Relaxed structures from a DFT study of interstitial H near the interface of Al2O3 on In-terminated InAs(001)

They can include metastable forms and reference structures, such as a clean host or a free molecule. Learned potentials proposed many of the starting structures, and made any amorphous part.

A periodic cell (Al62As40H3In48O104, net moment 1 μB), relaxed in r2SCAN:
257
Lattice="12.2171 0 0 0 12.2171 0 -0.1269 -0.2775 28.9809" pbc="T T T"
In 3.285 5.428 0.005
O 10.129 10.032 -0.001
In 2.693 0.175 0.324
In 8.946 6.124 0.533
In 6.303 8.732 0.489
In 11.937 9.036 0.462
In 6.164 2.966 0.593
In 9.201 11.848 0.618
As 1.383 4.17 1.416
As 4.444 7.298 1.618
As 1.456 10.568 1.761
As 10.728 1.324 1.891
As 4.405 1.482 1.863
As 10.642 7.402 2.041
As 7.386 10.593 1.978
As 7.554 4.557 2.099
In 0.072 5.774 3.199
In 3.01 8.947 3.167
In 2.849 3.007 3.321
In 9.156 2.911 3.358
In 9.047 9.026 3.36
In 0.03 12.061 3.426
In 5.881 12.136 3.442
In 5.904 6.021 3.463
As 1.517 7.401 4.747
As 1.487 1.41 4.937
As 7.556 1.394 4.864
As 4.407 4.435 4.928
As 10.707 4.413 4.862
As 7.523 7.524 4.908
As 4.431 10.454 4.86
As 10.61 10.55 4.863
In 12.094 8.866 6.236
In 9.076 5.923 6.33
In 6.007 2.902 6.395
In 12.15 2.903 6.438
In 6.044 9.053 6.427
In 2.949 12.007 6.437
In 9.071 12.064 6.403
In 2.956 5.996 6.468
As 4.513 1.343 7.938
As 10.569 1.412 7.928
As 7.551 4.435 7.9
As 10.584 7.419 7.886
As 1.439 4.434 7.973
As 4.57 7.484 7.953
As 7.554 10.573 7.973
As 1.185 10.253 8.138
H 0.302 9.339 9.055
In 3.004 2.903 9.447
In 9.099 8.99 9.431
In 6.064 -0.091 9.524
In 12.068 -0.078 9.479
In 9.059 2.946 9.462
In 6.075 5.938 9.496
In 12.086 5.92 9.484
In 3.124 9.025 9.497
As 1.524 7.444 10.867
As 1.436 1.402 10.982
As 4.544 4.368 10.999
As 7.597 7.474 11.015
As 10.596 10.546 10.971
As 7.572 1.461 11.052
As 10.574 4.389 11.076
As 4.524 10.623 11.056
In 0.041 9.006 12.337
In 2.961 5.915 12.422
In 6.039 9.002 12.519
In 9.094 12.085 12.498
In 2.961 -0.045 12.567
In 12.098 2.814 12.584
In 9.108 5.984 12.62
In 6.023 2.91 12.656
As 4.389 7.492 13.918
As 10.846 7.506 13.891
As 1.442 4.412 13.997
As 1.412 10.566 13.974
As 7.492 10.652 13.966
As 10.654 1.22 14.195
As 4.462 1.388 14.223
As 7.47 4.536 14.206
In 9.225 9.147 15.162
In 8.782 2.596 15.382
In 3.197 3.284 15.543
In 0.01 5.952 15.528
In 2.936 9.132 15.525
In 5.736 6.005 15.651
H 8.251 7.706 15.65
In 12.012 11.671 15.729
In 5.886 11.884 15.73
O 7.202 1.336 16.012
O 4.733 10.091 16.128
O 11.009 9.898 16.268
O 4.013 5.013 16.522
O 10.886 5.119 16.744
O 6.391 7.554 16.931
O 1.39 6.715 16.992
O 3.78 7.703 17.147
O 1.184 0.073 17.228
Al 5.166 8.769 17.223
O 8.315 9.809 17.272
O 2.391 2.61 17.35
O 8.933 2.673 17.43
O 1.748 9.63 17.48
Al 3.034 6.104 17.592
O 9.75 7.726 17.602
Al 7.96 8.069 17.589
Al 9.795 5.949 17.739
Al 7.259 1.366 17.781
O 11.459 1.787 17.799
O 8.145 5.341 17.809
O 6.007 0.086 17.947
Al 0.928 1.682 17.936
Al 10.736 9.199 17.858
Al 1.329 8.077 18.132
Al 1.855 11.145 18.39
O 8.658 0.467 18.452
Al 8.67 10.96 18.534
Al 8.209 3.789 18.576
O 5.712 9.636 18.611
Al 9.981 1.76 18.716
O 6.718 2.799 18.739
O 10.432 10.673 18.804
O 12 8.466 18.919
O 3.423 11.482 18.928
Al 2.934 3.138 18.97
O 2.607 4.877 18.958
Al 5.1 11.245 19.002
O 2.424 7.359 19.312
O 7.571 7.712 19.321
O 5.512 5.138 19.437
O 10.013 5.884 19.483
O 1.593 2.129 19.602
O 9.2 3.051 19.867
Al 6.375 6.516 19.902
O 0.782 11.535 19.882
O 8.039 10.231 19.961
O 4.228 2.648 20.094
Al 5.792 3.551 20.055
Al 6.571 9.171 20.201
Al 11.19 11.523 20.158
O 10.611 0.948 20.314
O 0.229 6.191 20.34
Al 1.941 5.707 20.425
O 5.268 7.836 20.353
O 11.545 3.403 20.48
Al 11.13 5.05 20.538
Al 3.558 7.924 20.545
Al 11.641 7.835 20.571
Al 9.065 6.627 20.837
O 5.546 10.796 20.772
Al 0.832 2.806 21.041
O 9.897 8.172 20.957
O 2.977 9.432 21.235
O 7.463 6.086 21.251
Al 1.537 -0.047 21.415
Al 10.092 2.409 21.369
Al 8.93 9.747 21.436
O 3.097 6.521 21.502
O 10.609 10.547 21.529
O 3.294 0.097 21.624
Al 4.224 1.656 21.648
O 6.694 3.596 21.581
O 1.718 4.238 21.573
O 5.924 1.098 21.662
O 10.116 5.539 21.877
O 7.357 8.819 21.938
Al 4.087 10.663 21.933
O 0.307 8.292 21.967
O 0.831 1.412 22.108
Al 6.599 11.751 22.247
O 8.278 11.181 22.35
O 8.769 1.691 22.351
Al 1.665 9.35 22.514
O 0.849 10.948 22.468
Al 7.073 2.189 22.61
Al 7.088 5.16 22.721
O 3.826 2.717 22.938
O 10.987 2.99 22.931
O 5.282 5.182 22.998
Al 4.037 6.425 22.965
Al 11.425 10.78 23.103
O 4.829 7.937 23.16
O 5.365 10.948 23.179
Al 8.983 0.216 23.449
Al 1.508 4.591 23.354
O 0.137 5.628 23.408
Al 6.542 8.17 23.388
O 10.856 0.233 23.507
O 8.466 4.351 23.518
Al 10.448 4.976 23.588
O 3.02 10.408 23.599
Al 12.076 1.713 23.651
O 7.159 0.593 23.792
Al 0.023 7.444 23.794
O 1.799 8.238 23.843
Al 4.791 3.747 23.918
O 2.849 5.584 24.04
O 7.235 6.634 23.973
O 6.342 2.865 24.185
O 11.501 9.383 24.176
O 1.079 3.153 24.273
O 10.477 6.746 24.293
Al 4.265 11.33 24.452
O 8.946 11.354 24.948
O 6.582 9.095 24.968
O 4.49 0.707 25.059
Al 8.35 3.64 25.123
Al 2.687 9.184 25.066
O 0.649 0.908 25.231
Al 6.495 1.297 25.334
O 10.081 4.155 25.335
Al 7.5 10.485 25.533
O 4.511 4.53 25.552
Al 3.415 5.959 25.721
O 0.375 7.529 25.685
Al 7.335 6.416 25.765
O 3.582 7.759 25.775
O 4.223 10.168 25.783
O 8.184 2.021 25.897
Al 1.322 2.473 25.877
Al 12.002 9.282 25.898
Al 10.467 6.915 26.024
O 1.453 10.155 26.005
O 7.268 4.638 26.158
Al 5.218 8.448 26.173
O 6.458 11.75 26.221
O 11.404 10.929 26.412
Al 0.7 11.788 26.408
O 5.856 6.876 26.548
O 8.762 7.127 26.486
Al 9.723 11.186 26.545
Al 4.107 1.407 26.637
O 5.656 2.256 26.719
O 2.773 2.404 26.748
Al 5.679 4.055 26.772
Al 10.906 4.045 26.869
O 10.75 8.451 26.948
O 8.442 9.979 26.926
O 0.179 3.128 27.014
O 2.297 5.648 27.049
O 11.411 5.725 27.068
Al 5.124 10.99 27.118
Al 0.77 6.605 27.163
Al 8.736 1.795 27.602
O 4.056 -0.016 27.746
O 9.54 0.232 27.696
O 5.523 9.408 27.72
Al 9.107 8.581 27.761
O 10.058 2.916 27.942
O 0.973 0.361 27.989
H 9.1 5.049 28.038
O 5.033 4.262 28.402
O 0.982 7.594 28.535
O 7.559 1.558 28.842
In 11.941 2.038 28.803
O 8.024 7.737 28.929

A periodic cell (Al62As40H3In48O104, net moment 1 μB), relaxed in r2SCAN:
257
Lattice="12.2171 0 0 0 12.2171 0 -0.1269 -0.2775 28.9809" pbc="T T T"
In 3.291 5.417 0.001
In 2.695 0.176 0.319
In 8.954 6.117 0.528
In 6.316 8.722 0.48
In 11.946 9.032 0.46
In 6.17 2.964 0.587
In 9.21 11.84 0.61
As 1.393 4.162 1.416
As 4.454 7.296 1.599
As 1.465 10.567 1.753
As 10.744 1.307 1.876
As 4.417 1.474 1.854
As 10.65 7.395 2.036
As 7.4 10.585 1.97
As 7.559 4.556 2.093
In 3.037 8.956 3.144
In 0.09 5.78 3.192
In 9.166 2.892 3.318
In 2.866 2.998 3.311
In 5.905 6.024 3.445
In 9.065 9.024 3.354
In 0.034 12.047 3.421
In 5.905 12.137 3.428
As 1.559 7.41 4.718
As 7.572 1.397 4.849
As 10.729 4.373 4.823
As 4.446 10.475 4.845
As 1.492 1.407 4.919
As 4.418 4.436 4.912
As 7.513 7.541 4.898
As 10.623 10.538 4.874
In 9.054 5.871 6.224
In 0.044 8.979 6.221
In 6.024 2.911 6.374
In 12.151 2.881 6.442
In 2.964 5.99 6.449
In 6.008 9.036 6.434
In 2.993 12.048 6.395
In 9.098 12.086 6.391
As 10.841 7.228 7.656
As 4.51 1.376 7.912
As 10.579 1.397 7.946
As 7.56 4.453 7.887
As 1.434 10.52 7.878
As 7.502 10.626 7.942
As 1.444 4.427 7.958
As 4.52 7.501 7.964
H 9.931 8.233 8.386
In 2.979 2.888 9.446
In 3.021 9.09 9.43
In 12.126 12.064 9.398
In 6.002 -0.066 9.528
In 9.046 2.936 9.457
In 6.028 5.934 9.465
In 12.131 5.847 9.558
In 8.777 9.287 9.782
As 1.5 7.487 10.853
As 1.412 1.373 10.961
As 7.549 1.464 11.048
As 4.526 4.364 10.992
As 4.479 10.609 11.036
As 10.652 10.592 11.017
As 10.546 4.375 11.089
As 7.523 7.422 11.079
In 2.959 5.943 12.404
In 0.044 8.994 12.395
In 9.109 -0.066 12.531
In 2.954 -0.035 12.564
In 12.095 2.797 12.58
In 5.966 9.01 12.554
In 6.011 2.92 12.666
In 9.116 5.974 12.665
As 10.833 7.509 13.927
As 7.485 10.667 13.94
As 1.438 4.422 13.972
As 4.354 7.488 13.954
As 1.408 10.588 13.99
As 10.662 1.248 14.236
As 4.453 1.391 14.226
As 7.453 4.541 14.22
In 9.2 9.165 15.172
In 8.769 2.611 15.393
In 3.184 3.293 15.541
In 0.012 5.938 15.538
In 2.912 9.14 15.547
H 8.23 7.717 15.642
In 5.722 5.996 15.675
In 5.88 11.883 15.733
In 11.998 11.668 15.751
O 7.197 1.334 16.018
O 4.725 10.091 16.133
O 10.997 9.887 16.274
O 3.997 5.009 16.54
O 10.871 5.118 16.745
O 6.383 7.558 16.936
O 1.381 6.709 17.004
O 1.183 0.07 17.24
O 3.772 7.702 17.167
Al 5.156 8.769 17.23
O 2.378 2.615 17.349
O 8.298 9.816 17.271
O 8.925 2.672 17.441
O 1.736 9.627 17.496
Al 3.025 6.103 17.608
O 9.732 7.726 17.605
Al 7.946 8.076 17.598
Al 9.781 5.949 17.742
Al 7.253 1.364 17.787
O 11.453 1.783 17.804
O 8.133 5.338 17.819
Al 0.922 1.68 17.94
Al 10.73 9.191 17.865
O 6.003 0.084 17.954
Al 1.319 8.072 18.143
Al 1.85 11.144 18.403
O 8.653 0.466 18.46
Al 8.664 10.959 18.538
Al 8.202 3.787 18.588
O 5.705 9.634 18.618
Al 9.976 1.759 18.722
O 6.711 2.796 18.748
O 10.426 10.668 18.807
O 11.988 8.457 18.926
O 3.419 11.479 18.938
Al 2.929 3.136 18.97
O 2.599 4.873 18.969
Al 5.096 11.244 19.009
O 2.413 7.355 19.324
O 7.561 7.712 19.326
O 5.504 5.136 19.443
O 10.008 5.884 19.485
O 1.59 2.123 19.604
O 9.197 3.052 19.877
Al 6.369 6.514 19.907
O 0.776 11.53 19.891
O 8.035 10.225 19.963
O 4.221 2.645 20.097
Al 5.783 3.55 20.061
Al 6.565 9.168 20.207
Al 11.184 11.518 20.162
O 10.606 0.944 20.318
O 0.222 6.184 20.346
Al 1.935 5.703 20.435
O 5.262 7.833 20.361
O 11.544 3.397 20.482
Al 11.123 5.042 20.535
Al 11.635 7.827 20.579
Al 3.553 7.92 20.551
Al 9.062 6.621 20.844
O 5.544 10.795 20.778
Al 0.831 2.801 21.043
O 9.892 8.166 20.966
O 2.974 9.43 21.239
O 7.459 6.082 21.253
Al 1.534 -0.052 21.421
Al 10.09 2.406 21.374
Al 8.926 9.743 21.439
O 3.092 6.518 21.51
O 10.606 10.541 21.534
O 3.29 0.093 21.631
O 6.689 3.593 21.584
O 1.716 4.232 21.577
O 5.919 1.096 21.666
Al 4.219 1.653 21.651
O 10.114 5.531 21.878
O 7.354 8.817 21.942
Al 4.085 10.66 21.937
O 0.305 8.286 21.971
O 0.828 1.408 22.11
Al 6.595 11.748 22.249
O 8.275 11.18 22.348
O 8.767 1.688 22.354
Al 1.663 9.346 22.518
O 0.846 10.943 22.475
Al 7.071 2.186 22.612
Al 7.086 5.155 22.724
O 3.822 2.714 22.942
O 10.985 2.987 22.934
O 5.28 5.18 23.001
Al 4.035 6.422 22.97
Al 11.422 10.775 23.106
O 4.827 7.934 23.167
O 5.363 10.943 23.183
Al 8.981 0.213 23.448
Al 1.508 4.585 23.357
O 0.137 5.621 23.409
Al 6.54 8.166 23.391
O 10.854 0.229 23.509
O 8.464 4.345 23.519
Al 10.452 4.97 23.588
O 3.019 10.404 23.603
Al 12.074 1.709 23.653
O 7.157 0.589 23.793
Al 0.025 7.437 23.795
O 1.802 8.231 23.843
Al 4.789 3.744 23.92
O 2.848 5.577 24.044
O 7.235 6.63 23.975
O 6.338 2.86 24.187
O 11.501 9.377 24.177
O 1.078 3.147 24.274
O 10.479 6.741 24.292
Al 4.264 11.326 24.456
O 8.946 11.346 24.944
O 6.583 9.091 24.971
O 4.491 0.703 25.061
Al 8.353 3.637 25.124
Al 2.69 9.177 25.067
O 0.652 0.902 25.229
Al 6.496 1.293 25.335
O 10.084 4.152 25.335
Al 7.501 10.479 25.534
O 4.514 4.527 25.554
Al 3.414 5.953 25.724
O 0.38 7.521 25.684
Al 7.338 6.413 25.767
O 3.584 7.753 25.779
O 4.224 10.163 25.785
O 8.186 2.017 25.896
Al 1.326 2.466 25.876
Al 12.006 9.275 25.897
Al 10.471 6.908 26.023
O 1.456 10.148 26.005
O 7.273 4.635 26.158
Al 5.22 8.443 26.175
O 6.462 11.747 26.222
O 11.407 10.923 26.408
Al 0.704 11.78 26.402
O 8.767 7.123 26.485
Al 9.726 11.182 26.538
Al 4.11 1.404 26.639
O 5.863 6.875 26.553
O 5.66 2.252 26.721
O 2.777 2.402 26.747
Al 5.684 4.052 26.771
Al 10.909 4.04 26.869
O 10.756 8.444 26.947
O 8.447 9.974 26.925
O 0.183 3.125 27.012
O 2.297 5.639 27.05
O 11.414 5.72 27.068
Al 5.128 10.987 27.118
Al 0.773 6.598 27.164
Al 8.74 1.79 27.6
O 4.06 -0.019 27.746
O 9.541 0.226 27.69
O 5.529 9.406 27.72
Al 9.115 8.577 27.758
O 10.063 2.908 27.94
O 0.978 0.356 27.98
H 9.111 5.043 28.033
O 5.041 4.259 28.401
O 0.987 7.584 28.537
O 7.568 1.555 28.845
In 11.95 2.029 28.795
O 8.037 7.732 28.928
O 10.011 9.748 28.977

A periodic cell (Al62As40H3In48O104, charge -1), relaxed in r2SCAN:
257
Lattice="12.2171 0 0 0 12.2171 0 -0.1269 -0.2775 28.9809" pbc="T T T"
In 3.283 5.449 0.007
In 2.688 0.182 0.326
In 6.302 8.741 0.502
In 11.938 9.009 0.514
In 6.163 3.013 0.627
In 8.941 6.124 0.561
In 9.259 11.81 0.639
As 1.39 4.177 1.413
As 4.427 7.317 1.614
As 1.455 10.571 1.765
As 10.745 1.325 1.884
As 4.408 1.491 1.857
As 7.399 10.604 1.966
As 7.547 4.584 2.144
As 10.626 7.397 2.086
In 0.051 5.733 3.228
In 2.998 8.956 3.185
In 2.857 3.014 3.324
In 9.174 2.929 3.373
In 8.989 9.002 3.408
In 0.02 12.049 3.433
In 5.905 12.155 3.434
In 5.892 6.072 3.487
As 1.497 7.407 4.754
As 4.434 10.493 4.842
As 1.493 1.407 4.921
As 7.563 1.414 4.872
As 4.407 4.449 4.933
As 10.696 4.417 4.889
As 10.594 10.539 4.869
As 7.517 7.496 4.97
In 0.007 9.011 6.266
In 12.122 2.868 6.417
In 6.057 2.967 6.415
In 6.003 9.042 6.404
In 3.036 12.1 6.403
In 9.07 12.071 6.41
In 2.944 6.003 6.471
In 9.36 6.198 6.512
As 4.547 1.395 7.946
As 7.627 4.522 7.851
As 1.485 10.575 7.855
As 10.573 1.382 7.956
As 1.422 4.402 7.956
As 4.531 7.497 7.969
As 7.504 10.582 7.956
As 11.03 7.878 8.358
H 11.927 8.765 9.295
In 2.97 2.879 9.449
In 9.004 2.936 9.425
In 3.006 9.075 9.415
In 12.117 12.028 9.406
In 6.055 5.897 9.452
In 8.982 9.074 9.53
In 6.025 12.111 9.53
In 12.149 5.818 9.592
As 1.554 7.448 10.897
As 1.406 1.358 10.965
As 4.529 4.353 10.992
As 7.539 7.445 11.024
As 4.474 10.592 11.035
As 10.594 10.582 11.003
As 7.554 1.447 11.052
As 10.535 4.332 11.092
In 0.021 8.991 12.329
In 3.015 5.94 12.432
In 9.122 -0.077 12.517
In 6.01 9.01 12.51
In 2.96 -0.046 12.551
In 12.103 2.788 12.579
In 6.01 2.901 12.644
In 9.104 5.985 12.602
As 10.83 7.497 13.895
As 7.495 10.664 13.939
As 1.448 4.421 13.969
As 4.418 7.491 13.961
As 1.41 10.555 13.96
As 10.669 1.243 14.24
As 4.455 1.379 14.223
As 7.465 4.529 14.194
In 9.208 9.148 15.149
In 8.775 2.606 15.385
In 3.185 3.281 15.528
In 0.006 5.935 15.518
In 2.934 9.134 15.516
In 5.759 5.98 15.667
H 8.228 7.714 15.658
In 12.019 11.651 15.714
In 5.891 11.875 15.718
O 7.202 1.333 16.012
O 4.727 10.086 16.14
O 10.998 9.89 16.26
O 4.014 5.002 16.521
O 10.88 5.112 16.742
O 1.385 6.703 16.989
O 6.378 7.538 16.957
O 1.176 0.071 17.227
O 3.763 7.7 17.175
Al 5.154 8.758 17.23
O 2.383 2.611 17.346
O 8.31 9.806 17.272
O 8.928 2.669 17.436
O 1.738 9.628 17.477
Al 3.029 6.091 17.578
O 9.74 7.719 17.599
Al 7.953 8.068 17.587
Al 9.785 5.942 17.731
Al 7.257 1.36 17.778
O 11.458 1.799 17.812
O 8.134 5.332 17.801
Al 10.728 9.192 17.849
O 6.008 0.08 17.947
Al 0.924 1.681 17.932
Al 1.328 8.071 18.124
Al 1.85 11.143 18.385
O 8.656 0.463 18.454
Al 8.666 10.956 18.532
Al 8.204 3.784 18.579
O 5.713 9.63 18.61
Al 9.977 1.758 18.718
O 6.714 2.792 18.738
O 10.429 10.666 18.799
O 11.992 8.456 18.906
O 3.42 11.476 18.923
Al 2.929 3.139 18.964
O 2.602 4.878 18.955
Al 5.097 11.239 18.996
O 2.395 7.361 19.331
O 7.573 7.705 19.324
O 5.509 5.131 19.431
O 9.997 5.871 19.476
O 1.591 2.127 19.6
O 9.194 3.047 19.872
Al 6.368 6.512 19.894
O 0.778 11.533 19.878
O 8.035 10.226 19.959
O 4.223 2.643 20.086
Al 5.786 3.545 20.05
Al 6.567 9.166 20.199
Al 11.185 11.517 20.152
O 10.605 0.941 20.314
O 0.213 6.18 20.335
O 5.261 7.83 20.345
Al 1.931 5.712 20.42
O 11.539 3.396 20.484
Al 11.114 5.041 20.533
Al 3.552 7.918 20.545
Al 11.637 7.829 20.559
Al 9.053 6.625 20.827
O 5.542 10.792 20.769
Al 0.83 2.806 21.038
O 9.893 8.165 20.951
O 7.453 6.077 21.244
O 2.975 9.431 21.228
Al 1.531 -0.048 21.41
Al 10.087 2.4 21.371
Al 8.927 9.74 21.433
O 3.095 6.512 21.5
O 10.605 10.541 21.523
O 3.288 0.094 21.616
Al 4.219 1.651 21.641
O 6.689 3.588 21.573
O 1.713 4.239 21.568
O 5.918 1.091 21.657
O 10.101 5.532 21.87
O 7.354 8.811 21.934
Al 4.082 10.66 21.928
O 0.304 8.292 21.95
O 0.824 1.41 22.103
Al 6.594 11.744 22.245
O 8.763 1.68 22.348
O 8.274 11.172 22.348
Al 1.659 9.349 22.502
O 0.843 10.947 22.461
Al 7.068 2.182 22.605
Al 7.081 5.15 22.715
O 3.815 2.713 22.927
O 10.976 2.985 22.932
O 5.275 5.171 22.993
Al 4.032 6.416 22.963
O 4.826 7.929 23.148
Al 11.419 10.777 23.096
O 5.36 10.938 23.174
Al 1.505 4.591 23.351
O 0.132 5.626 23.398
Al 6.537 8.161 23.383
Al 8.976 0.206 23.452
O 10.848 0.227 23.501
O 8.457 4.338 23.513
Al 12.069 1.709 23.649
Al 10.441 4.971 23.581
O 3.014 10.404 23.59
O 7.152 0.582 23.786
Al 0.021 7.443 23.79
O 1.797 8.232 23.824
Al 4.782 3.736 23.915
O 2.846 5.581 24.039
O 7.23 6.622 23.962
O 6.331 2.852 24.172
O 11.498 9.378 24.162
O 1.074 3.151 24.265
O 10.469 6.742 24.278
Al 4.26 11.318 24.449
O 8.937 11.34 24.948
O 4.476 0.698 25.045
O 6.573 9.084 24.961
Al 8.348 3.631 25.121
Al 2.67 9.178 25.059
O 0.635 0.908 25.223
Al 6.489 1.289 25.328
O 10.076 4.156 25.329
O 4.503 4.514 25.544
Al 7.49 10.472 25.531
Al 3.422 5.956 25.724
O 0.383 7.533 25.67
Al 7.313 6.397 25.755
O 3.565 7.759 25.766
O 4.213 10.159 25.778
O 8.182 2.009 25.884
Al 1.317 2.471 25.87
Al 11.987 9.276 25.89
Al 10.44 6.901 26.009
O 1.439 10.156 25.987
O 7.257 4.623 26.149
Al 5.202 8.441 26.166
O 6.446 11.739 26.209
O 11.391 10.928 26.404
Al 0.689 11.785 26.4
O 5.821 6.854 26.51
O 8.738 7.102 26.477
Al 4.101 1.393 26.629
Al 9.707 11.17 26.553
O 5.645 2.243 26.697
O 2.77 2.394 26.732
Al 5.669 4.037 26.769
Al 10.904 4.041 26.864
O 10.72 8.443 26.899
O 8.425 9.961 26.924
O 0.184 3.137 27.008
O 2.29 5.65 27.04
O 11.404 5.725 27.046
Al 0.762 6.606 27.148
Al 5.118 10.979 27.117
Al 8.724 1.791 27.602
O 4.049 -0.027 27.739
O 9.496 0.212 27.702
O 5.521 9.394 27.71
Al 9.099 8.564 27.751
O 10.064 2.897 27.921
O 0.976 0.359 27.974
H 9.128 5.049 28.068
O 5.025 4.266 28.392
O 0.958 7.601 28.515
O 7.532 1.624 28.826
In 11.956 2.042 28.804
O 8.012 7.727 28.918
O 10.021 9.726 28.952
